Calculations on N at the Σ9 symmetric tilt GB in bcc W with boundary plane (114) and tilt axis [1-10] (interstitial, 4.69 solute atoms per nm²) with LAK + Landauer transport (remark: the same calculation in r2SCAN missed its lab check on pure metals' clean boundaries; the solute changed the boundary's structure; the functionals differ widely on the added resistance; may not be converged) yield an additional specific resistance due to the solute of 0.31 fΩ m², an ASR (area-specific resistance) of 1.85 fΩ m², a ⟨R⟩, average electron reflection probability of 58.6 % and an area-normalised Landauer conductance, G/A of 0.3166 ×10¹⁵ S/m². Calculations on Ag at the Σ5 (001) twist grain boundary in bcc Mo (substituting for Mo, 2.01 solute atoms per nm²) with r2SCAN + Landauer transport (remark: this method missed its lab check on pure metals' clean boundaries; may not be converged) yield an additional specific resistance due to the solute of 0.16 fΩ m², an ASR (area-specific resistance) of 1.27 fΩ m², a ⟨R⟩, average electron reflection probability of 61.1 % and an area-normalised Landauer conductance, G/A of 0.4801 ×10¹⁵ S/m². Calculations on magnesium impurity at the Σ5 (310)[001] symmetric tilt boundary in fcc aluminum (substituting for Al, 0.99 solute atoms per nm²) with LAK + Landauer transport (remark: the same calculation in r2SCAN missed its lab check on pure metals' clean boundaries; may not be converged) yield an additional specific resistance due to the solute of 0.029 fΩ m², an ASR (area-specific resistance) of 0.379 fΩ m², a ⟨R⟩, average electron reflection probability of 34.8 % and an area-normalised Landauer conductance, G/A of 0.9185 ×10¹⁵ S/m². Calculations on the Mo-doped Σ3 (112)[1-10] symmetric tilt grain boundary of fcc Ir (substituting for Ir, 1.38 solute atoms per nm²) with PBEsol + spin-orbit coupling + Landauer transport (remark: the same calculation in r2SCAN missed its lab check on pure metals' clean boundaries; the solute hardly binds there; the solute's site lies off the boundary plane; may not be converged) yield an additional specific resistance due to the solute of 0.056 fΩ m², an ASR (area-specific resistance) of 0.658 fΩ m², a ⟨R⟩, average electron reflection probability of 55.6 % and an area-normalised Landauer conductance, G/A of 0.8447 ×10¹⁵ S/m². With LAK + Landauer transport, we obtain for Ta at the Σ5(001) twist GB in fcc Cu (substituting for Cu, 3.13 solute atoms per nm²) (remark: the same calculation in r2SCAN missed its lab check on pure metals' clean boundaries; may not be converged) an additional specific resistance due to the solute of 0.859 fΩ m², an ASR (area-specific resistance) of 1.02 fΩ m², a ⟨R⟩, average electron reflection probability of 52.8 % and an area-normalised Landauer conductance, G/A of 0.5203 ×10¹⁵ S/m². Calculations on a RuAl bicrystal (CsCl structure type) with Ru atoms replaced by Ni at its Σ9 (221)[1-10] symmetric tilt boundary (1.25 solute atoms per nm²) with r2SCAN + Landauer transport (remark: this method missed its lab check on pure metals' clean boundaries; the solute hardly binds there; the solute's site lies off the boundary plane; may not be converged) yield an additional specific resistance due to the solute of 0.112 fΩ m², an ASR (area-specific resistance) of 0.962 fΩ m², a ⟨R⟩, average electron reflection probability of 57.0 % and an area-normalised Landauer conductance, G/A of 0.5927 ×10¹⁵ S/m². With PBEsol + Landauer transport, we obtain for Ag at the Σ5(001) twist GB in fcc Rh (substituting for Rh, 2.77 solute atoms per nm²) (remark: the same calculation in r2SCAN missed its lab check on pure metals' clean boundaries; may not be converged) an additional specific resistance due to the solute of 0.087 fΩ m², an ASR (area-specific resistance) of 0.509 fΩ m², a ⟨R⟩, average electron reflection probability of 54.6 % and an area-normalised Landauer conductance, G/A of 1.073 ×10¹⁵ S/m². Calculations on W substituting for Al at the Σ9 (221)[1-10] symmetric tilt grain boundary in CsCl-type NiAl (4.06 solute atoms per nm²) with PBEsol + Landauer transport (remark: the same calculation in r2SCAN missed its lab check on pure metals' clean boundaries; a lower structure may exist; may not be converged) yield an additional specific resistance due to the solute of 0.46 fΩ m², an ASR (area-specific resistance) of 1.52 fΩ m², a ⟨R⟩, average electron reflection probability of 61.8 % and an area-normalised Landauer conductance, G/A of 0.4068 ×10¹⁵ S/m².